Calculated properties

1. niobium molybdenum nitride NbMoN2 (space group P6_3/mmc): DFT-r2SCAN calculated electronic band gap 0.00 eV
2. TiCoPdIn (space group P4/nmm): DFT-PBEsol V/N 14.7 Å3/atom
3. Ti2Co3Ir3 (space group R-3m), 1 + 1 superlattice: r2SCAN+rVV10 calculated electronic band gap 0.00 eV
4. Sc4Ir2CoNi intermetallic (space group R-3m), 1 + 1 superlattice: DFT-r2SCAN calculated electronic band gap 0.00 eV
5. nickel digermanide (NiGe2) (space group Fm-3m): DFT (LDA) V/N 14.7 Å3/atom
6. RbBrCl2 (space group R-3m): DFT-HSE06 cell parameter a 6.175 angstrom, cell parameter along the c axis 11.71 angstrom, density ρ 3.045 g/cm^3, mean nearest-neighbor separation 2.654 angstrom, mean interatomic distance between rubidium and its 8 nearest neighbouring atoms 3.561 angstrom
7. silver scandium indium sulfide Ag2ScInS4 (space group P222_1), 2 + 2 superlattice: DFT-HSE06 (remark: doubtful) m_h* (harmonic average over directions) 2.038 m_e
8. ordered Mg0.5Cd0.5Sc2O (space group R-3m), 2 + 2 superlattice: DFT-PBEsol calculated electronic band gap 0.00 eV
9. yttrium titanium oxide Y3TiO (space group Pm-3m): PBEsol+DMFT long-time d-shell moment in the paramagnet (maximum over sites) 0.777 Bohr magnetons, largest instantaneous d-shell magnetic moment 1.806 Bohr magnetons, quasiparticle mass renormalization 1.371
10. ordered Mg0.5Zn0.5S (space group P3m1), 2 + 2 superlattice: DFT-HSE06 elastic Debye temperature θ_D 353.0 K
11. ZnSiAsP (space group I2_12_12_1), 1 + 1 superlattice: DFT-PBEsol V/N 20.0 Å3/atom
12. Hf2Ta2WRu intermetallic (space group Pmm2), 2 + 2 superlattice: DFT-r2SCAN D(E) averaged from about 0.4 eV below to about 0.4 eV above E_F 0.886 states/eV per atom